{"formula": "tetragonal La2Rh4Ga3Al", "sg": "P-4m2", "case": "neutral rhodium antisite on the gallium site (5-fold site), pure-element reservoirs, 30-atom supercell", "xc": "r2SCAN+D3(BJ)-ATM", "formation energy E_f [eV]": 1.6}